DFT results

triclinic C10H11Cl4CuN3 in P-1, #2 / r2SCAN+rVV10 shifted to the HSE06 gap / refractive index at long wavelengths 1.81 / electronic permittivity 3.27 / refractive index at 589 nm 1.87 / birefringence at long wavelengths 0.359 / birefringence at 589 nm 0.421 / onset of direct absorption at 1 per μm 2.75 eV
orthorhombic PbCuScSe2S in Cmcm, #63 / r2SCAN shifted to the HSE06 gap + spin-orbit coupling / refractive index at long wavelengths 3.29 / electronic permittivity 10.8 / refractive index at 589 nm 4.11 / birefringence at long wavelengths 0.083 / birefringence at 589 nm 0.166 / onset of direct absorption at 1 per μm 2.17 eV
tetragonal Li6NI2Br in I4/m, #87 / r2SCAN shifted to the HSE06 gap / refractive index at long wavelengths 1.98 / electronic permittivity 3.92 / refractive index at 589 nm 2.05 / birefringence at long wavelengths 0.006 / birefringence at 589 nm 0.005 / Abbe number 18
triclinic C13H12Cl2FeN3O3 in P-1, #2 / r2SCAN+rVV10 shifted to the HSE06 gap / refractive index at long wavelengths 1.77 / electronic permittivity 3.15 / refractive index at 589 nm 1.82 / birefringence at long wavelengths 0.298 / birefringence at 589 nm 0.323 / Abbe number 23
monoclinic Li2Tl2NpTe4 (lithium thallium neptunium telluride) in C2/m, #12 / r2SCAN+rVV10 shifted to the HSE06 gap / refractive index at long wavelengths 3.05 / electronic permittivity 9.30 / refractive index at 589 nm 3.06 / birefringence at long wavelengths 0.136 / birefringence at 589 nm 0.269 / onset of direct absorption at 1 per μm 1.51 eV
monoclinic CsOH·3H2O in P21/c, #14 / r2SCAN+rVV10 shifted to the HSE06 gap / refractive index at long wavelengths 1.52 / electronic permittivity 2.31 / refractive index at 589 nm 1.53 / birefringence at long wavelengths 0.005 / birefringence at 589 nm 0.005 / Abbe number 72
monoclinic KSrCdBr5 (potassium strontium cadmium bromide) in C2/c, #15 / r2SCAN+rVV10 shifted to the HSE06 gap / refractive index at long wavelengths 1.72 / electronic permittivity 2.95 / refractive index at 589 nm 1.75 / birefringence at long wavelengths 0.023 / birefringence at 589 nm 0.026 / Abbe number 30
Tl2PaI2Br4 in C2/m / r2SCAN+rVV10 shifted to the HSE06 gap / refractive index at long wavelengths 1.98 / electronic permittivity 3.90 / refractive index at 589 nm 2.02 / birefringence at long wavelengths 0.027 / birefringence at 589 nm 0.030 / Abbe number 28
cubic C8H24Cl6N2Re in Fm-3m, #225 / r2SCAN+rVV10 shifted to the HSE06 gap / refractive index at long wavelengths 1.60 / electronic permittivity 2.55 / refractive index at 589 nm 1.62 / Abbe number 30 / onset of direct absorption at 1 per μm 4.85 eV / computed onset above band gap 1.55 eV
monoclinic C13H13NOS in Pc, #7 / r2SCAN+rVV10 shifted to the HSE06 gap / refractive index at long wavelengths 1.82 / electronic permittivity 3.33 / refractive index at 589 nm 1.88 / birefringence at long wavelengths 0.348 / birefringence at 589 nm 0.397 / Abbe number 21
triclinic CsH2ClF8 in P-1, #2 / r2SCAN shifted to the HSE06 gap / refractive index at long wavelengths 1.63 / electronic permittivity 2.64 / refractive index at 589 nm 1.68 / birefringence at long wavelengths 0.048 / birefringence at 589 nm 0.071 / Abbe number 16
orthorhombic CaMo2O4 (calcium molybdenum oxide) in Pnma, #62 / r2SCAN+U shifted to the HSE06 gap / refractive index at long wavelengths 2.31 / electronic permittivity 5.36 / refractive index at 589 nm 2.42 / birefringence at long wavelengths 0.105 / birefringence at 589 nm 0.144 / Abbe number 14
monoclinic RbMoCl6 (rubidium molybdenum chloride) in C2/c, #15 / r2SCAN+U+rVV10 shifted to the HSE06 gap / refractive index at long wavelengths 2.25 / electronic permittivity 5.05 / refractive index at 589 nm 2.78 / birefringence at long wavelengths 0.108 / birefringence at 589 nm 0.387 / onset of direct absorption at 1 per μm 1.46 eV
La3MnO6 in Cmc21 / r2SCAN+U shifted to the HSE06 gap / refractive index at long wavelengths 2.02 / electronic permittivity 4.09 / refractive index at 589 nm 2.12 / birefringence at long wavelengths 0.055 / birefringence at 589 nm 0.037 / onset of direct absorption at 1 per μm 2.28 eV
triclinic AuGaI3Br in P1, #1 / r2SCAN+rVV10 shifted to the HSE06 gap / refractive index at long wavelengths 2.11 / electronic permittivity 4.47 / refractive index at 589 nm 2.21 / birefringence at long wavelengths 0.206 / birefringence at 589 nm 0.225 / Abbe number 16
tetragonal Cs2SbI5 in I4mm, #107 / r2SCAN+rVV10 shifted to the HSE06 gap / refractive index at long wavelengths 2.12 / electronic permittivity 4.50 / refractive index at 589 nm 2.30 / birefringence at long wavelengths 0.239 / birefringence at 589 nm 0.357 / Abbe number 6.2
orthorhombic Fr2FeSe2 (francium iron selenide) in Ibam, #72 / r2SCAN+rVV10 shifted to the HSE06 gap / refractive index at long wavelengths 2.16 / electronic permittivity 4.65 / refractive index at 589 nm 2.38 / birefringence at long wavelengths 0.348 / birefringence at 589 nm 0.723 / onset of direct absorption at 1 per μm 2.60 eV
hexagonal KLaS2 (potassium lanthanum sulfide) in P63/mmc, #194 / r2SCAN+rVV10 shifted to the HSE06 gap / refractive index at long wavelengths 2.13 / electronic permittivity 4.56 / refractive index at 589 nm 2.24 / birefringence at long wavelengths 0.110 / birefringence at 589 nm 0.133 / Abbe number 15
Al2Mo3O12 in Pbcn / r2SCAN shifted to the HSE06 gap / refractive index at long wavelengths 1.88 / electronic permittivity 3.55 / refractive index at 589 nm 1.93 / birefringence at long wavelengths 0.007 / birefringence at 589 nm 0.008 / Abbe number 28
orthorhombic TmLuS2Br2 in Pmm2, #25 / r2SCAN+rVV10 shifted to the HSE06 gap / refractive index at long wavelengths 2.13 / electronic permittivity 4.52 / refractive index at 589 nm 2.21 / birefringence at long wavelengths 0.112 / birefringence at 589 nm 0.146 / Abbe number 20
triclinic C12H10ClFN2O2 in P-1, #2 / r2SCAN+rVV10 shifted to the HSE06 gap / refractive index at long wavelengths 1.79 / electronic permittivity 3.19 / refractive index at 589 nm 1.84 / birefringence at long wavelengths 0.347 / birefringence at 589 nm 0.406 / Abbe number 18
monoclinic RbHC4O4Cl6 in C2/c, #15 / r2SCAN+rVV10 shifted to the HSE06 gap / refractive index at long wavelengths 1.67 / electronic permittivity 2.78 / refractive index at 589 nm 1.69 / birefringence at long wavelengths 0.120 / birefringence at 589 nm 0.129 / Abbe number 51
K2BaSb2O7 in I4/mmm / r2SCAN shifted to the HSE06 gap / refractive index at long wavelengths 1.95 / electronic permittivity 3.80 / refractive index at 589 nm 2.18 / birefringence at long wavelengths 0.034 / birefringence at 589 nm 0.085 / onset of direct absorption at 1 per μm 2.09 eV
rhombohedral RbSeF6 in R-3m, #166 / r2SCAN shifted to the HSE06 gap / refractive index at long wavelengths 1.58 / electronic permittivity 2.49 / refractive index at 589 nm 1.24 / birefringence at long wavelengths 0.033 / birefringence at 589 nm 0.173 / onset of direct absorption at 1 per μm 1.78 eV
CuIrS2 in R-3m / r2SCAN shifted to the HSE06 gap / refractive index at long wavelengths 3.04 / electronic permittivity 9.27 / refractive index at 589 nm 3.50 / birefringence at long wavelengths 0.056 / birefringence at 589 nm 0.086 / onset of direct absorption at 1 per μm 2.31 eV
triclinic Na2HgZnF8 (sodium mercury zinc fluoride) in P-1, #2 / r2SCAN shifted to the HSE06 gap / refractive index at long wavelengths 1.84 / electronic permittivity 3.40 / refractive index at 589 nm 2.19 / birefringence at long wavelengths 0.666 / birefringence at 589 nm 1.425 / onset of direct absorption at 1 per μm 1.56 eV
Cs4PtAs2 in R-3m / r2SCAN+rVV10 shifted to the HSE06 gap / refractive index at long wavelengths 2.61 / electronic permittivity 6.83 / birefringence at long wavelengths 1.077 / birefringence at 589 nm 1.661 / onset of direct absorption at 1 per μm 1.09 eV / computed onset above band gap 0.15 eV
C15H18N2O in P1 / r2SCAN+rVV10 shifted to the HSE06 gap / refractive index at long wavelengths 1.71 / electronic permittivity 2.93 / refractive index at 589 nm 1.75 / birefringence at long wavelengths 0.105 / birefringence at 589 nm 0.117 / Abbe number 30
tetragonal Ba3SrBr8 (barium strontium bromide) in I4/mmm, #139 / r2SCAN+rVV10 shifted to the HSE06 gap / refractive index at long wavelengths 1.79 / electronic permittivity 3.20 / refractive index at 589 nm 1.82 / birefringence at long wavelengths 0.001 / birefringence at 589 nm 0.001 / Abbe number 36
rhombohedral SrPbAc2O6 (strontium lead actinium oxide) in R3, #146 / r2SCAN shifted to the HSE06 gap / refractive index at long wavelengths 2.02 / electronic permittivity 4.08 / refractive index at 589 nm 2.08 / birefringence at long wavelengths 0.039 / birefringence at 589 nm 0.044 / Abbe number 23
C26H18N8O6 in P-1 / r2SCAN+rVV10 shifted to the HSE06 gap / refractive index at long wavelengths 1.95 / electronic permittivity 3.81 / birefringence at long wavelengths 0.408 / birefringence at 589 nm 1.392 / onset of direct absorption at 1 per μm 1.76 eV / computed onset above band gap 0.02 eV
trigonal RbDyGeBr6 in P312, #149 / r2SCAN+rVV10 shifted to the HSE06 gap / refractive index at long wavelengths 1.92 / electronic permittivity 3.67 / refractive index at 589 nm 1.99 / birefringence at long wavelengths 0.043 / birefringence at 589 nm 0.058 / Abbe number 18